With r²SCAN, we obtain for a (001)-oriented LuZrCN surface (space group P4/mmm) a surface formation energy of 1.43 J m-2.